DFT results

At the VASP (r²SCAN) level, GaP with 5×10¹⁶ cm⁻³ Mg at +0.28% strain (remark: the next with an even envelope) shows a splitting to the next level of 15.8 meV.
At the VASP (r²SCAN) level, GaAs:Si ([Si] = 1×10¹⁶ cm⁻³, ε = −0.4%) (remark: the next with an even envelope) shows a splitting to the next level of 14.7 meV.
According to VASP (PBEsol), Al-doped Si (1×10¹⁶ cm⁻³) under a strain of +0.35% (remark: the next with an even envelope) has a splitting to the next level of 23.6 meV.
According to effective-mass theory with HSE06 parameters and dopant level, +0.35%-strained Si with Ga doping of 8 × 10¹⁵ cm⁻³ (remark: the next with an even envelope) has a splitting to the next level of 25.5 meV.
At the VASP (PBEsol) level, InP:Cd ([Cd] = 5.5×10¹⁶ cm⁻³, ε = +0.22%) (remark: the next with an even envelope) shows a splitting to the next level of 8.66 meV.
At the effective-mass theory with HSE06 parameters and dopant level level, C-doped InP (4×10¹³ cm⁻³) under +0.6% strain (remark: the next with an even envelope) shows a splitting to the next level of 27.3 meV.
According to VASP (r²SCAN), Be-doped InP (5×10¹³ cm⁻³) under +0.6% strain (remark: the next with an even envelope) has a splitting to the next level of 25.7 meV.
According to VASP (PBEsol), +0.1%-strained Si with [As] = 6 × 10¹⁴ cm⁻³ (remark: the next with an even envelope) has a splitting to the next level of 6.18 meV.